DFT results

DFT (r2SCAN) gives Be7C2N2 [Pmma] a G of 213 GPa and an elastic modulus of 478 GPa. DFT (r2SCAN) predicts that Ni4Pd2In2N [P4/mmm] has a formation energy from the elements of -0.22 eV/atom.